Calculated properties

silicon at the Σ11 (332)[1-10] symmetric tilt boundary of body-centered cubic W, preferred segregation site, areal solute density 1/0.94 nm⁻²
functional: r²SCAN
shortest Si-W distance from the solute: 2.52 Å
Bader charge of the Si solute: -0.54 e
Voronoi volume of the Si solute: 15.2 Å³